bare (111)-oriented iridium surface, surface Ir atom (bonded to H and 9 Ir; level with the adsorbate-free surface's top heavy atom; one of 2 alike) beside reacted dicobalt hexacarbonyl tert-butylacetylene (split into C10H9Co2O4 (on Ir), 2 × CO (on Ir) and H (on Ir)), areal coverage of 0.63 per square nanometer by r²SCAN ΔSCF on r²SCAN+rVV10 geometries (remark: its lab check passed, but had no case like this; other products may be lower) -> core-level Ir 4f7/2 binding energy (from the Fermi level, calibrated to one measured line) 60.33 eV, core-level Ir 4f7/2 binding-energy shift (relative to the substrate's own line) -0.48 eV, initial-state part of the Ir 4f7/2 shift (relative to the substrate's own line) -0.49 eV, final-state (screening) part of the Ir 4f7/2 shift (relative to the substrate's own line) 0.01 eV